Computed values

* cobalt-iron-aluminum-boron metallic glass (38 at.% Co, 31 at.% Fe, 14 at.% Al and 17 at.% B): DFT-r2SCAN (remark: a learned potential made the glass) ρ 7.038 g/cc, average CN 12.3, average distance between bonded atoms 2.481 Å, ΔE_form -0.0477 eV atom⁻¹
* amorphous As37Ge29Se28S6: r2SCAN with HSE06's shift (remark: a learned potential made the glass) n(1550 nm) 3.460
* amorphous arsenic-selenium (41 at.% As and 59 at.% Se): r2SCAN with HSE06's shift (remark: a learned potential made the glass) n(1550 nm) 2.903
* a-ITO (In:Sn = 72:28): r2SCAN with HSE06's shift (remark: a learned potential made the glass) n(633 nm) 2.134
* a-Al₁₁.₄Hf₁₁.₄Ta₁₀.₇O₆₆.₆: r2SCAN with HSE06's shift (remark: a learned potential made the glass) calculated E_Tauc 4.92 eV, n(633 nm) 1.965
* a-Sn₁₆.₂Zn₁₂.₃W₆.₇O₆₄.₈: r2SCAN with HSE06's shift (remark: a learned potential made the glass) calculated E_Tauc 3.20 eV, n(633 nm) 2.054
* amorphous Sb23Te40Se37: r2SCAN+D3 (remark: a learned potential made the glass) energy of formation per atom -0.0406 eV atom⁻¹
* a-Si₂₆.₆Ca₁₄.₃O₄₁.₉N₁₇.₁: DFT-r2SCAN (remark: a learned potential made the glass) static dielectric constant 9.14
* amorphous Sb29Ge22Se49: r2SCAN with HSE06's shift (remark: a learned potential made the glass) n(1550 nm) 3.693
* a-(Hf₀.₅₆Ti₀.₄₄)O₂: DFT-r2SCAN (remark: a learned potential made the glass) static dielectric constant 23.7
* amorphous Si89N11 at 2.271 g/cm³: r2SCAN+rVV10 (remark: a learned potential made the glass) elastic modulus 114 GPa, average distance between bonded atoms 2.279 Å, ΔE_form 0.0946 eV atom⁻¹, hydrostatic pressure -2.8 GPa
* a-La₁₉.₈Zr₁₄.₃Si₂.₆O₆₃.₄: DFT-r2SCAN (remark: a learned potential made the glass) static dielectric constant 22.3
* a-Zr₁₉.₅Al₁₆.₆O₆₃.₉: r2SCAN+rVV10 (remark: a learned potential made the glass) ρ 4.572 g/cc, elastic modulus 143 GPa, mean coordination of the cations 5.65, average distance between bonded atoms 2.011 Å, ΔE_form -3.47 eV atom⁻¹
* amorphous Ge32As14Te30Se24: r2SCAN with HSE06's shift (remark: a learned potential made the glass; this method failed a lab check: Tauc gap, between like materials) calculated E_Tauc 0.787 eV
* amorphous Y47Zr36Hf17 oxide: r2SCAN+rVV10 (remark: a learned potential made the glass) ρ 5.995 g/cc, elastic modulus 124 GPa, mean coordination of the cations 6.42, average distance between bonded atoms 2.207 Å, ΔE_form -3.78 eV atom⁻¹
* a-Hf₂₄.₁Si₇.₃Ta₁.₇O₆₆.₉: DFT-r2SCAN (remark: a learned potential made the glass) static dielectric constant 15.4
* amorphous germanium-arsenic-tellurium-selenium (8 at.% Ge, 27 at.% As, 14.9 at.% Te and 50 at.% Se): r2SCAN+D3 (remark: a learned potential made the glass) energy of formation per atom -0.0331 eV atom⁻¹
* amorphous silicon-arsenic-antimony-selenium (17 at.% Si, 11 at.% As, 20 at.% Sb and 52 at.% Se): a learned potential ρ 4.169 g/cc, atom density 32.01 atoms/nm³, mean coordination number (MCN) 2.706
* Fe₇B₃ metallic glass: DFT-r2SCAN (remark: a learned potential made the glass) ρ 7.148 g/cc, average CN 12.0, average distance between bonded atoms 2.410 Å, ΔE_form -0.0215 eV atom⁻¹
* a-Hf₁₇.₇Si₉.₆La₄.₈Ti₂O₆₅.₉: DFT-r2SCAN (remark: a learned potential made the glass) static dielectric constant 14.7
* amorphous Y64Hf36 oxide: DFT-r2SCAN (remark: a learned potential made the glass) static dielectric constant 17.9
* a-Si₁₅.₅B₁₀.₁P₈.₁O₆₆.₃: r2SCAN+rVV10 (remark: a learned potential made the glass) ρ 2.246 g/cc, elastic modulus 48.7 GPa, mean coordination of the cations 3.77, average distance between bonded atoms 1.540 Å, ΔE_form -2.65 eV atom⁻¹
* a-Si₂₆.₄La₅.₂Al₃.₁O₆₅.₃: DFT-r2SCAN (remark: a learned potential made the glass) energy of formation per atom -3.043 eV atom⁻¹
* a-Zn₃₀.₉Al₁₁.₅Ga₃.₇O₅₃.₈: r2SCAN with HSE06's shift (remark: a learned potential made the glass) n(633 nm) 1.901
* amorphous Zr81Hf11Ge8 oxide: DFT-r2SCAN (remark: a learned potential made the glass) static dielectric constant 22.2
* amorphous antimony-tellurium-selenium (33 at.% Sb, 52 at.% Te and 15 at.% Se): r2SCAN+rVV10 (remark: a learned potential made the glass) ρ 5.726 g/cc, elastic modulus 19.6 GPa, average CN 2.63, average distance between bonded atoms 2.837 Å, ΔE_form -0.0257 eV atom⁻¹
* a-Ga₁₈.₂Hf₁₈.₂O₆₃.₆: r2SCAN with HSE06's shift (remark: a learned potential made the glass) calculated E_Tauc 4.77 eV, n(633 nm) 1.972
* amorphous germanium-antimony-tellurium (20 at.% Ge, 12 at.% Sb and 68 at.% Te): r2SCAN with HSE06's shift (remark: a learned potential made the glass) n(1550 nm) 4.695
* a-(Ti₀.₇₂Zr₀.₂₈)O₂: r2SCAN with HSE06's shift (remark: a learned potential made the glass) calculated E_Tauc 4.12 eV, n(633 nm) 2.345
* amorphous Sn65In26Al9 oxide: r2SCAN+rVV10 (remark: a learned potential made the glass) ρ 6.396 g/cc, elastic modulus 119 GPa, mean coordination of the cations 5.74, average distance between bonded atoms 2.077 Å, ΔE_form -1.86 eV atom⁻¹
* amorphous germanium-arsenic-selenium (29 at.% Ge, 29 at.% As and 42 at.% Se): DFT-r2SCAN (remark: a learned potential made the glass) static dielectric constant 13.9
* iron-cobalt-tantalum-boron metallic glass (46 at.% Fe, 22 at.% Co, 15 at.% Ta and 17 at.% B): DFT-r2SCAN (remark: a learned potential made the glass) ρ 9.829 g/cc, average CN 12.2, average distance between bonded atoms 2.531 Å, ΔE_form 0.0128 eV atom⁻¹